{"compound": "V4InAlC2", "space_group": "P-6m2", "system": "(0001) face", "method": "r2SCAN", "vacuum work function [eV]": 4.42}
{"compound": "BaAuGa", "space_group": "P213", "system": "(210) surface", "method": "r2SCAN", "vacuum work function [eV]": 3.09}
{"compound": "Zr3PdC", "space_group": "Cmcm", "system": "(011) face", "method": "r2SCAN", "vacuum work function [eV]": 3.64}
{"compound": "BiSc3Te2", "space_group": "R-3m", "system": "(01-15) face", "method": "r2SCAN+rVV10", "vacuum work function [eV]": 2.98}